Within CHGNet 0.3.0+D3(BJ) (machine-learned potential), rhombohedral GaSF in #160 is found to have a softest optical mode frequency at q = 0 (negative if unstable) of 107.2 1/cm.